orthorhombic ordered Si0.5Ge0.25Sn0.25 in Pmm2, #25, (001)-plane biaxial strain: +3% | r2SCAN meta-GGA | lowest optical phonon at the zone centre (negative if imaginary): 87.80 cm⁻¹
tetragonal Ta4N5 in I4/m, #87, -1.5% axial strain in the [100] direction | DFT (PBEsol) | density of states within about 0.2 eV of the Fermi level: 0.169 states/eV per atom | energy relative to the unstrained cell: 4.365 meV/atom | uniaxial stress, positive in tension: -8.370 GPa
triclinic C28H12F4N4O2S2 in P-1, #2, external pressure of 2 GPa | PBEsol+D3 (remark: doubtful: the gap is so narrow that the bands may be inverted) | electron effective mass: 1.66 electron masses
Na3NbSe2Te2 in Fmm2 | PET-OMat-S (machine-learned potential) | formation energy: -0.81 eV per atom